DFT results

Mn-Rh-Pd compound MnRhPd₆ (space group P4/mmm); r²SCAN (remark: doubtful); calculated band-gap energy: 0.0 eV
Ru-Ni compound Ru₅Ni₄ (space group I4/mmm); SevenNet-l3i5 (machine-learned potential); enthalpy of formation: 0.1 eV atom⁻¹
PuGe3 (space group P4/mmm); PBEsol+SOC; DOS near EF (about ±0.4 eV): 1.060 states/eV per atom; highest spin moment of any atom: 4.261 μB; maximum absolute site-resolved orbital moment m_orb: 1.785 μB
Sr-Mn-Al compound SrMn₂Al₉ (space group P6/mmm); WC; DOS near EF (about ±0.4 eV): 0.497 states/eV per atom; spin polarization near the Fermi level: -25.60 %; highest spin moment of any atom: 1.284 μB